DFT results

At the r2SCAN meta-GGA level, InGePN$_4$ (space group I-4, #82) shows a density of 5.24 g/cm³, an energy above competing phases of -97 meV/atom and a cohesive energy of 4.46 eV/atom. According to r2SCAN meta-GGA, MnCrTeSeBr (space group Pnma, #62) has a density of 5.26 g/cm³, an energy above competing phases of 56 meV/atom and a cohesive energy of 3.38 eV/atom. At the r2SCAN meta-GGA level, sodium antimonate (space group C2/m, #12) shows a density of 4.46 g/cm³ and a cohesive energy of 4.12 eV/atom. In the lab, NaSbO3 (R-3) shows a density of 4.8 g/cm³ (powder, commercial grade, about 95% pure). According to r2SCAN meta-GGA, Lu2Ni14Si3 (space group R-3m) has a density of 9.20 g/cm³, an energy above competing phases of -15 meV/atom, a cohesive energy of 5.11 eV/atom and a states at Fermi level of 0.75 per eV per atom. According to r2SCAN meta-GGA, tribarium silicate (space group I4/mcm, #140) has a density of 5.75 g/cm³, an energy above competing phases of -5 meV/atom and a cohesive energy of 5.93 eV/atom. At the r2SCAN meta-GGA level, ScCo$_6$Ge$_6$ (space group P6/mmm, #191) shows a density of 8.32 g/cm³, an energy above competing phases of 33 meV/atom, a cohesive energy of 4.49 eV/atom and a states at Fermi level of 0.39 per eV per atom. At the r²SCAN+rVV10 level, MnTh$_2$N$_2$ (space group I4/mmm, #139) (NSP calculation) shows a density of 8.95 g/cm³, a cohesive energy of 5.59 eV/atom and a states at Fermi level of 1.266 per eV per atom. According to r2SCAN meta-GGA, BaCd(CO3)2 (space group P21/m) has a density of 4.71 g/cm³ and a cohesive energy of 5.49 eV/atom. According to DFT (PBE), Cs$_2$BaAsI (space group P4/nmm, #129) has a density of 3.76 g/cm³, an energy above competing phases of 49 meV/atom and a cohesive energy of 2.56 eV/atom. According to r²SCAN+U, CaCrF$_6$ (space group R-3, #148) has a density of 3.00 g/cm³ and an energy above competing phases of -31 meV/atom. At the r2SCAN meta-GGA level, lithium zirconium nitride (space group P-3m1, #164) shows a density of 4.37 g/cm³, an energy above competing phases of -114 meV/atom and a cohesive energy of 5.00 eV/atom. According to r²SCAN+rVV10, V2MoO6F4 (space group P21) has a density of 3.78 g/cm³ and a cohesive energy of 5.35 eV/atom. At the r²SCAN+U level, bismuth ferrite (space group Cc, #9) shows a density of 7.65 g/cm³ and an energy above competing phases of 7 meV/atom. In the lab, BiFeO3 (R3c) shows a density of 8.4 g/cm³. According to r2SCAN meta-GGA, PuFe4P12 (space group Im-3) has a density of 5.99 g/cm³, a cohesive energy of 4.24 eV/atom and a states at Fermi level of 0.074 per eV per atom. According to r2SCAN meta-GGA, LaYBrCl$_2$ (space group C2/m, #12) has a density of 4.08 g/cm³, an energy above competing phases of 63 meV/atom and a cohesive energy of 4.44 eV/atom. According to r2SCAN meta-GGA, copper chromium disulfide (space group R3m, #160) has a density of 4.57 g/cm³ and a cohesive energy of 4.09 eV/atom.